Formula & Case & Functional & Remark & two-surface average ionization energy (IE) [eV] & χ (mean of both faces) [eV] & Calculated band gap (counting any surface states) [eV] \\
\hline
vacuum-separated Hf$_{0.5}$Zr$_{0.5}$O$_{2}$ (001) slab containing 6 cation planes and constructed from the tetragonal structure (space group P42/nmc) & 3.6 x 3.6 x 5.2 Å reference cell for hkl, interleaved Hf and Zr planes, top and bottom surfaces each with 2 H$_{2}$O adsorbed per 26 Å² cell & HSE06 on r2SCAN+rVV10 geometries & not checked against measurements; it may have no barrier to the lower form; sensitive to the arrangement of H; only metastable; the k-mesh can miss a band edge & 7.25 & 1.37 & 5.89 \\
m-HfO$_{2}$ (001) slab in vacuum (P21/c, 8 cation layers) & surface oxygen replaced by fluorine (2 F per O), 2 O exchanged per side per 26 Å² & r2SCAN+rVV10 & not checked against measurements; the k-mesh can miss a band edge & 9.53 & 4.90 & 4.63 \\